Simulation summary

compound & symmetry & theory & remark & result \\
\hline
Sn3SiGe & R3m & HISS & doubtful: the gap is so narrow that the bands may be inverted & CBM effective mass 0.04 m0 \\
Bi1 Sb1 Sc3 Te1 & C2/c & BEEF-vdW & - & cell volume per atom 26.6 Å^3/atom \\